DFT results

DFT (r2SCAN) gives InMo₃Se₃ (indium molybdenum selenide) in P6₃/m, #176 a shear modulus G of 20 GPa and an E-modulus of 52 GPa.
r²SCAN+U predicts that CoTeO₄ in P2₁/c, #14 has a shear modulus G of 89 GPa and an E-modulus of 226 GPa.
DFT (r2SCAN) gives RbCdGeAs₂ in P1̄, #2 a shear modulus G of 16 GPa and an E-modulus of 40 GPa.
r²SCAN+rVV10 predicts that Ac₃InSe₆ (actinium indium selenide) in Cmc2₁, #36 has a shear modulus G of 18 GPa and an E-modulus of 49 GPa.
r²SCAN+D4 predicts that La₂N (lanthanum nitride) in R3̄m, #166 has a shear modulus G of 17 GPa and an E-modulus of 45 GPa.
DFT (r2SCAN) predicts that intermetallic MgTaIr₂ in I4/mmm, #139 has a shear modulus G of 123 GPa and an E-modulus of 315 GPa.
DFT (r2SCAN) gives Gd₂Si₄CN₆ in P2₁/c, #14 a shear modulus G of 106 GPa and an E-modulus of 265 GPa.
DFT (r2SCAN) gives Hf₂NbC₂ (hafnium niobium carbide) in C2/m, #12 a shear modulus G of 110 GPa and an E-modulus of 279 GPa.
DFT (r2SCAN) predicts that 312 MAX phase Ti₃SnC₂ has a shear modulus G of 123 GPa and an E-modulus of 297 GPa. In the lab, it shows a Young's modulus of 245 GPa (312 MAX phase, polycrystal, 3 mN load, grains in multiphase sample, histogram peak, nanoindentation).
DFT-PBEsol predicts that tetratin triphosphide (Sn₄P₃) in R3̄m, #166 has a shear modulus G of 39 GPa and an E-modulus of 97 GPa.
DFT (r2SCAN) gives Y2Si in Cmcm a shear modulus G of 38 GPa and an E-modulus of 95 GPa.
DFT-PBEsol predicts that MoTe (molybdenum telluride) in P6₃/m, #176 has a shear modulus G of 11 GPa and an E-modulus of 29 GPa.